Simulation summary

hybrid DFT (HSE06) gives an O atom (bonded to 2 Si at 1.58 to 1.59 Å with an angle of 161°; 4.7 Å from the defect's centre; 4.9 Å into the amorphous SiO2 from the interface) at an O vacancy (charge 0; 2.0 Å into the amorphous SiO2 from the interface) in a stack of SiO2/4H-SiC(11-20) interface (remark: one small model of the interface) an intrinsic-atomic-orbital (IAO) charge of O (ground state) of -0.93 e.
hybrid DFT (HSE06) predicts that an O atom (bonded to 1 H at 0.97 Å and 2 Ga at 1.83 to 1.99 Å; bonded to the added H; 3.1 Å into the amorphous InGa3Zn2O8 from the interface) at Sn on Ga's site with added H (charge +2; 2.3 Å into the amorphous InGa3Zn2O8 from the interface) in a stack of a-HfO2/a-InGa3Zn2O8 stack (remark: one small model of the interface; includes a wider rearrangement of the stack; atoms move off their sites) has an intrinsic-atomic-orbital (IAO) charge of O (ground state) of -0.71 e.